formula & symmetry & system & functional & remark & result \\
\hline
Al$_5$P$_4$Sb & I$\bar{4}$ & (100)-oriented surface, 17.7 Å slab & HSE & - & mean nearest-neighbor separation 2.378 Å; extent of the slab's atomic coordinates along the surface normal 16.82 Å; closest atom–atom distance 2.292 Å \\
Ga$_2$La$_5$ & C2/c & (001)-oriented surface, 4.3 Å slab & GGA-PBEsol & - & mean nearest-neighbor separation 3.034 Å; extent of the slab's atomic coordinates along the surface normal 3.800 Å; closest atom–atom distance 2.911 Å \\
InZnLaCa & F$\bar{4}$3m & (110)-oriented surface, 5.3 Å slab & r²SCAN & - & mean nearest-neighbor separation 3.094 Å; extent of the slab's atomic coordinates along the surface normal 3.410 Å; closest atom–atom distance 3.011 Å \\
BaNiO2 & - & (100) film, about 14 Å thick, with Se for the outermost O & GGA-PBEsol & - & mean nearest-neighbor separation 2.114 Å; height difference Δz between the highest and lowest atoms 14.91 Å; first-neighbor distance from a substitutional site to the film's host atoms 2.266 Å \\
Ga$_2$Pd$_2$YBa & P$\bar{3}$m1 & (11$\bar{2}$0)-oriented surface, 6.8 Å slab & r²SCAN & - & mean nearest-neighbor separation 2.753 Å; extent of the slab's atomic coordinates along the surface normal 4.702 Å; closest atom–atom distance 2.563 Å \\
Zr3Ir & I-42m & (101) surface, 12.5 Å film & r²SCAN & - & mean nearest-neighbor separation 2.712 Å; extent of the slab's atomic coordinates along the surface normal 11.58 Å; closest atom–atom distance 2.613 Å \\
Ni$_2$PdFe$_2$Mn & - & (110) film, thickness ≈ 7 Å, Pt substituted for the outermost Mn & GGA-PBEsol & - & mean nearest-neighbor separation 2.437 Å; height difference Δz between the highest and lowest atoms 5.890 Å; first-neighbor distance from a substitutional site to the film's host atoms 2.539 Å \\
CuAcTeO$_6$ & P312 & (11$\bar{2}$0)-oriented surface, 5.2 Å slab & r²SCAN & - & mean nearest-neighbor separation 1.876 Å; extent of the slab's atomic coordinates along the surface normal 4.641 Å; closest atom–atom distance 1.760 Å \\
AlCuPtMn & - & (110) film, thickness ≈ 11 Å, Cd substituted for the outermost Al & GGA-PBEsol & - & mean nearest-neighbor separation 2.545 Å; height difference Δz between the highest and lowest atoms 9.176 Å; first-neighbor distance from a substitutional site to the film's host atoms 2.674 Å \\
GaCd$_2$AgSe$_4$ & Cm & (010)-oriented surface, 4.2 Å slab & HSE & - & mean nearest-neighbor separation 2.442 Å; extent of the slab's atomic coordinates along the surface normal 3.789 Å; closest atom–atom distance 2.326 Å \\
MoCuO$_4$-III & - & (010)-oriented surface, 14.5 Å slab & HSE & not the ground state & mean nearest-neighbor separation 1.814 Å; extent of the slab's atomic coordinates along the surface normal 14.09 Å; closest atom–atom distance 1.707 Å \\
AlNiPdHf & P6$_3$mc & (10$\bar{1}$0)-oriented surface, 10.8 Å slab & r²SCAN & - & mean nearest-neighbor separation 2.502 Å; extent of the slab's atomic coordinates along the surface normal 9.552 Å; closest atom–atom distance 2.367 Å \\
LaPdAuSn2 & P4/nmm & (100) surface, 6.9 Å film & r²SCAN & - & mean nearest-neighbor separation 2.810 Å; extent of the slab's atomic coordinates along the surface normal 5.216 Å; closest atom–atom distance 2.618 Å \\
Zr2S3 & C2/m & (010) surface, 21.4 Å film & r²SCAN & - & mean nearest-neighbor separation 2.522 Å; extent of the slab's atomic coordinates along the surface normal 20.10 Å; closest atom–atom distance 2.450 Å \\
Sc$_5$SbSe$_5$ & C2/m & (100)-oriented surface, 5.8 Å slab & r²SCAN & - & mean nearest-neighbor separation 2.672 Å; extent of the slab's atomic coordinates along the surface normal 4.140 Å; closest atom–atom distance 2.536 Å \\
InCo$_2$Nb$_2$ & P4/mbm & (100)-oriented surface, 10.5 Å slab & r²SCAN & - & mean nearest-neighbor separation 2.503 Å; extent of the slab's atomic coordinates along the surface normal 8.878 Å; closest atom–atom distance 2.395 Å \\